Calculated properties

We ran r2SCAN+rVV10 on Ba₂SnTeS₅ [Cmc2₁] (remark: has imaginary modes) and found that its most imaginary phonon frequency is -77 cm-1 and its highest phonon frequency is 332 cm-1.
We ran r2SCAN+U on Rb3CrF6 [Fm-3m] (remark: has imaginary modes) and found that its most imaginary phonon frequency is -75 cm-1, its highest phonon frequency is 592 cm-1 and its highest longitudinal phonon frequency at gamma is 590 cm-1.
We ran r2SCAN+U+rVV10 on KCaMnCl₅ [C2/c] (remark: has imaginary modes) and found that its most imaginary phonon frequency is -36 cm-1, its highest phonon frequency is 346 cm-1 and its highest longitudinal phonon frequency at gamma is 346 cm-1.
When VO2 [Imm2] is calculated with r2SCAN+U (remark: has imaginary modes), the most imaginary phonon frequency is -144 cm-1, the highest phonon frequency is 756 cm-1 and the highest longitudinal phonon frequency at gamma is 740 cm-1.